Calculated properties

[DFT (PBE)] tetragonal Ba2SnTiO6 (P4mm): density = 6.415 g/cc, average nearest-neighbour interatomic distance = 2.149 Å, unit-cell edge length a = 5.760 Å, lattice constant c = 4.192 Å, minimum distance from Sn to any other atom = 2.087 Å